Simulation summary

intermetallic Al<sub>5</sub>Y (P4/mmm, tetragonal) by BEEF-vdW (remark: doubtful) → density of states within about 0.2 eV of the Fermi level 0.472 states/eV per atom
TaS<sub>2</sub> (tantalum sulfide) (R-3m, rhombohedral), uniaxial strain ∥ [1-100]: -2.4%, transverse dimensions constant by HSE06+D3(BJ) → density of states within about 0.2 eV of the Fermi level 0.370 states/eV per atom, mean Fermi velocity 6.943 10⁵ m/s, energy relative to the unstrained cell 7.195 meV/atom, uniaxial stress, positive in tension -5.260 GPa
HfZrS<sub>3</sub>Te (P3m1, trigonal) by LDA → density of states within about 0.2 eV of the Fermi level 0.254 states/eV per atom
Y<sub>3</sub>PSe<sub>2</sub> (P-3m1, trigonal) by LDA → density of states within about 0.2 eV of the Fermi level 0.427 states/eV per atom
NbW<sub>2</sub>S<sub>4</sub>Te<sub>2</sub> (Cm, monoclinic) by HSE06+D3(BJ) → density of states within about 0.2 eV of the Fermi level 0.300 states/eV per atom
intermetallic Sc<sub>3</sub>Ag<sub>2</sub>Zn (P4/mmm, tetragonal) by vdW-DF-cx → density of states within about 0.2 eV of the Fermi level 0.855 states/eV per atom
Zr4CN3 (Cmmm) by vdW-DF3-opt2 → density of states within about 0.2 eV of the Fermi level 0.302 states/eV per atom
Sc3C2 (R-3m) by OFR2 → density of states within about 0.2 eV of the Fermi level 0.316 states/eV per atom, energy relative to the P-3m1 structure 9.03 meV/atom
BaCuAs<sub>2</sub> (barium copper arsenide) (Cmcm, orthorhombic) by PBEsol → density of states within about 0.2 eV of the Fermi level 0.326 states/eV per atom
SiIn (Amm2, orthorhombic) by r²SCAN-L (remark: doubtful) → density of states within about 0.2 eV of the Fermi level 0.410 states/eV per atom
B1 TiC, -1% [111] uniaxial strain by HISS → density of states within about 0.2 eV of the Fermi level 0.083 states/eV per atom, energy relative to the unstrained cell 1.607 meV/atom, uniaxial stress, positive in tension -5.368 GPa
SnPbGe2Te6 (P312), +1% biaxial strain in the (0001) plane, other dimensions held by r²SCAN+rVV10 → density of states within about 0.2 eV of the Fermi level 0.268 states/eV per atom, energy relative to the unstrained cell 1.419 meV/atom, mean in-plane stress, positive in tension 0.733 GPa
Pt2Mo-type VNi<sub>2</sub> (Immm, orthorhombic) by vdW-DF-cx → density of states within about 0.2 eV of the Fermi level 0.852 states/eV per atom, mean Fermi velocity 3.490 10⁵ m/s
CoNiB<sub>2</sub> (cobalt nickel boride) (Amm2, orthorhombic), external pressure of 4 GPa by optB88-vdW → density of states within about 0.2 eV of the Fermi level 0.517 states/eV per atom, mean Fermi velocity 3.282 10⁵ m/s
Ca<sub>2</sub>Ge<sub>4</sub>AsP<sub>3</sub> (Pm, monoclinic), sheared by +4.5% between the [010] and [001] axes by SOGGA → density of states within about 0.2 eV of the Fermi level 0.094 states/eV per atom
intermetallic CoNiCuAl<sub>2</sub> (P3m1, trigonal) by PBEsol → density of states within about 0.2 eV of the Fermi level 0.572 states/eV per atom, shear modulus (Hill average) 60.83 GPa, Young's modulus (Hill average) 160.9 GPa, elastic constant C11 243.2 GPa, elastic constant C12 126.0 GPa, elastic constant C13 76.35 GPa